| Formula | Symmetry | Theory | Remark | Result |
|---|---|---|---|---|
| ScInSeS | R3m | DFT (r2SCAN) | signs depend on the cell's orientation | lattice-mediated part of the Pockels coefficient r33 20.2 pm/V; lattice-mediated part of the Pockels coefficient r22 -4.59 pm/V; lattice-mediated part of the Pockels coefficient r13 2.51 pm/V; lattice-mediated part of the Pockels coefficient r51 -0.99 pm/V |
| BiMg2AlO6 | R3, No. 146 | DFT (r2SCAN) | signs depend on the cell's orientation | lattice-mediated part of the Pockels coefficient r13 3.42 pm/V; lattice-mediated part of the Pockels coefficient r22 0.01 pm/V; lattice-mediated part of the Pockels coefficient r11 -0.09 pm/V; lattice-mediated part of the Pockels coefficient r51 0.25 pm/V; lattice-mediated part of the Pockels coefficient r33 2.11 pm/V; lattice-mediated part of the Pockels coefficient r41 0.03 pm/V |